Computed values

cubic yttria (Ia-3), substitutional Co on the Y site, lowest-energy structure taken separately for each charge by DFT-HSE06 (remark: the supercell may bias an open shell's anisotropy; not checked against measurements) -> lower bound over defect orientations of the formation energy change per unit tensile biaxial strain in the (001) plane, charge -2, Fermi level at VBM -55 meV/%, maximum dE_f/dε over defect orientations for biaxial tensile strain in the (001) plane, q = -2, EF at the VBM -25 meV/%, strain sensitivity of the defect formation energy under [110] uniaxial tensile stress, signed minimum over orientations (q = -2, Fermi level at VBM) -45 meV/%, max ∂E_form/∂ε for [110] uniaxial stress, tension positive, maximum taken over orientations, charge state q = -2, εF = VBM 14 meV/%
beta-gallium(III) oxide (C2/m), pair made of substitutional Ti on the Ga site and substitutional Zn on the Ga site, lowest-energy structure taken separately for each charge by DD-r2SCAN (remark: the supercell may bias an open shell's anisotropy; not checked against measurements) -> strain derivative of the defect formation energy, dE_f/dε, for biaxial tension in the (001) plane, q = -1, EF at the VBM -122 meV/%, strain derivative of the defect formation energy under uniaxial tension along [100], charge state -1, Fermi level at the VBM -21 meV/%
α-aluminum oxide (R-3c), pair made of substitutional C on the O site and substitutional N on the O site, lowest-energy structure taken separately for each charge by DFT-r2SCAN (remark: the supercell may bias an open shell's anisotropy; not checked against measurements) -> strain derivative of the formation energy in charge state 0 under tensile biaxial strain in the (001) plane -213 meV/%, lowest slope of formation energy vs. tensile strain among defect orientations, uniaxial stress along [100], charge 0 -101 meV/%, rate of change of the formation energy with uniaxial-stress tensile strain along [100], q = 0, highest value over orientations -48 meV/%
monoclinic zirconium dioxide (P21/c), pair made of substitutional F on the O site and substitutional Nb on the Zr site, lowest-energy structure taken separately for each charge by DD-r2SCAN (remark: the supercell may bias an open shell's anisotropy; not checked against measurements) -> strain derivative of the formation energy in charge state 0 under tensile biaxial strain in the (001) plane 4 meV/%, slope of defect formation energy vs. axial tensile strain, uniaxial stress in the [100] direction, q = 0 -26 meV/%
cubic indium(III) oxide, pair made of substitutional N on the O site and substitutional Sn on the In site, lowest-energy structure taken separately for each charge by DFT-r2SCAN (remark: the supercell may bias an open shell's anisotropy; not checked against measurements) -> lower bound over defect orientations of the formation energy change per unit tensile biaxial strain in the (001) plane, charge +1, Fermi level at VBM -24 meV/%, maximum dE_f/dε over defect orientations for biaxial tensile strain in the (001) plane, q = +1, EF at the VBM 29 meV/%, strain sensitivity of the defect formation energy under [110] uniaxial tensile stress, signed minimum over orientations (q = +1, Fermi level at VBM) -11 meV/%, max ∂E_form/∂ε for [110] uniaxial stress, tension positive, maximum taken over orientations, charge state q = +1, εF = VBM 16 meV/%
monoclinic hafnia, pair made of substitutional Ti on the Hf site and substitutional Y on the Hf site, lowest-energy structure taken separately for each charge by DD-r2SCAN (remark: the pair may not be bound; the supercell may bias an open shell's anisotropy; not checked against measurements) -> strain derivative of the defect formation energy, dE_f/dε, for biaxial tension in the (001) plane, q = -3, EF at the VBM -279 meV/%, strain derivative of the defect formation energy under uniaxial tension along [100], charge state -3, Fermi level at the VBM -215 meV/%
α-quartz silicon dioxide (P3221), pair made of substitutional Hf on the Si site and substitutional N on the O site, lowest-energy structure taken separately for each charge by DFT-HSE06 (remark: the supercell may bias an open shell's anisotropy; not checked against measurements) -> strain derivative of the defect formation energy, dE_f/dε, for biaxial tension in the (001) plane, q = +1, EF at the VBM -43 meV/%, strain sensitivity of the defect formation energy under [100] uniaxial tensile stress, signed minimum over orientations (q = +1, Fermi level at VBM) -102 meV/%, max ∂E_form/∂ε for [100] uniaxial stress, tension positive, maximum taken over orientations, charge state q = +1, εF = VBM 73 meV/%
C-type scandia, pair made of substitutional Mg on the Sc site and a Sc monovacancy, lowest-energy structure taken separately for each charge by DFT-HSE06 (remark: the supercell may bias an open shell's anisotropy; not checked against measurements) -> lower bound over defect orientations of the formation energy change per unit tensile biaxial strain in the (001) plane, charge -1, Fermi level at VBM -78 meV/%, maximum dE_f/dε over defect orientations for biaxial tensile strain in the (001) plane, q = -1, EF at the VBM 28 meV/%, strain sensitivity of the defect formation energy under [110] uniaxial tensile stress, signed minimum over orientations (q = -1, Fermi level at VBM) -67 meV/%, max ∂E_form/∂ε for [110] uniaxial stress, tension positive, maximum taken over orientations, charge state q = -1, εF = VBM 88 meV/%
orthorhombic disilicon dinitride oxide (Cmc21), pair made of substitutional Al on the Si site and a N-on-O antisite defect, lowest-energy structure taken separately for each charge by DFT-HSE06 (remark: the pair may not be bound; the supercell may bias an open shell's anisotropy; not checked against measurements) -> strain derivative of the defect formation energy, dE_f/dε, for biaxial tension in the (001) plane, q = -1, EF at the VBM -189 meV/%, strain derivative of the defect formation energy under uniaxial tension along [100], charge state -1, Fermi level at the VBM -91 meV/%
rhombohedral LAO, substitutional vanadium on the Al site, lowest-energy structure taken separately for each charge by DFT-r2SCAN (remark: rough, as the host's stress is far from linear; the supercell may bias an open shell's anisotropy; not checked against measurements) -> strain derivative of the formation energy in charge state 0 under tensile biaxial strain in the (001) plane -143 meV/%, lowest slope of formation energy vs. tensile strain among defect orientations, uniaxial stress along [100], charge 0 -40 meV/%, rate of change of the formation energy with uniaxial-stress tensile strain along [100], q = 0, highest value over orientations -22 meV/%
magnesia, substitutional Rh on the Mg site, lowest-energy structure taken separately for each charge by DFT-r2SCAN (remark: the supercell may bias an open shell's anisotropy; not checked against measurements) -> strain derivative of the defect formation energy, dE_f/dε, for biaxial tension in the (001) plane, q = -1, EF at the VBM -130 meV/%, strain derivative of the defect formation energy under uniaxial tension along [110], charge state -1, Fermi level at the VBM -62 meV/%
rutile stannic oxide (P42/mnm), substitutional Os on the Sn site, lowest-energy structure taken separately for each charge by DFT-r2SCAN (remark: the supercell may bias an open shell's anisotropy; not checked against measurements) -> strain derivative of the formation energy in charge state 0 under tensile biaxial strain in the (001) plane 83 meV/%, slope of defect formation energy vs. axial tensile strain, uniaxial stress in the [100] direction, q = 0 17 meV/%
β-silicon nitride, substitutional Fe on the Si site, lowest-energy structure taken separately for each charge by DD-r2SCAN (remark: the spin is unsure; the supercell may bias an open shell's anisotropy; not checked against measurements) -> strain derivative of the formation energy in charge state 0 under tensile biaxial strain in the (001) plane -233 meV/%, lowest slope of formation energy vs. tensile strain among defect orientations, uniaxial stress along [100], charge 0 -98 meV/%, rate of change of the formation energy with uniaxial-stress tensile strain along [100], q = 0, highest value over orientations -32 meV/%
alpha-calcium fluoride, pair made of substitutional Na on the Ca site and the F self-interstitial, lowest-energy structure taken separately for each charge by DFT-r2SCAN (remark: the supercell may bias an open shell's anisotropy; not checked against measurements) -> lower bound over defect orientations of the formation energy change per unit tensile biaxial strain in the (001) plane, charge +1, Fermi level at VBM -162 meV/%, maximum dE_f/dε over defect orientations for biaxial tensile strain in the (001) plane, q = +1, EF at the VBM -86 meV/%, strain sensitivity of the defect formation energy under [110] uniaxial tensile stress, signed minimum over orientations (q = +1, Fermi level at VBM) -43 meV/%, max ∂E_form/∂ε for [110] uniaxial stress, tension positive, maximum taken over orientations, charge state q = +1, εF = VBM -23 meV/%
zircon (ZrSiO4), pair made of substitutional N on the O site and substitutional P on the Si site, lowest-energy structure taken separately for each charge by DFT-HSE06 (remark: the supercell may bias an open shell's anisotropy; not checked against measurements) -> strain derivative of the defect formation energy, dE_f/dε, for biaxial tension in the (001) plane, q = +1, EF at the VBM -39 meV/%, strain sensitivity of the defect formation energy under [100] uniaxial tensile stress, signed minimum over orientations (q = +1, Fermi level at VBM) -33 meV/%, max ∂E_form/∂ε for [100] uniaxial stress, tension positive, maximum taken over orientations, charge state q = +1, εF = VBM -4 meV/%
HfSiO4 (I41/amd), La on Hf's site next to Y on Hf's site, in its lowest form at each charge by HSEsol (remark: the supercell may bias an open shell's anisotropy; not checked against measurements) -> strain derivative of the defect formation energy, dE_f/dε, for biaxial tension in the (001) plane, q = +1, EF at the VBM -474 meV/%, strain sensitivity of the defect formation energy under [100] uniaxial tensile stress, signed minimum over orientations (q = +1, Fermi level at VBM) -247 meV/%, max ∂E_form/∂ε for [100] uniaxial stress, tension positive, maximum taken over orientations, charge state q = +1, εF = VBM -200 meV/%